When the band of the antisymmetric Si-O stretch of O bonded to two Si (one mode per cell) at the reacting site after the step SiMe3(NMe2) → SiMe3* + NMe2* on bare low-quartz SiO2(0001) closed by Si-O-Si bridges (1.4 nm² cell) is calculated with r²SCAN+rVV10 (remark: the product may have lower forms), the ⟨d⟩ of the stretching bonds is 1.607 Å and the Cartesian spring constant between the bonded atoms along the internuclear axis is 28.8 eV/Å².